DFT results

Q: What does r²SCAN+U give for LiCrF4 in I4_1md?
A: The ΔH_f is -3.1 eV atom⁻¹.